DFT results

AgZn2GaS4 (space group I-42m), (100) surface, 13.7 Å film | HSE06 hybrid DFT | computed smallest direct gap 2.423 eV
SnSi2Ge3 (space group C2/m) | LAK | computed smallest direct gap 0.453 eV